Computed values

With rVV10, we obtain for C4Te6 (P21/c) (remark: without LO-TO splitting) an ω_max(Γ) of 1379 cm-1.
With DFT-PBEsol, we obtain for Co8Pt (I4/mmm) (on the lattice of Co8Ni) a single-crystal elastic constant C13 of 251.0 GPa, a single-crystal elastic constant C33 of 411.6 GPa, a single-crystal elastic constant C44 of 202.2 GPa, a maximum site-projected spin moment of 1.650 μB, a Poisson's ratio from the Hill-averaged bulk and shear moduli of 0.303 and a vL (polycrystal) of 6.480 km s⁻¹.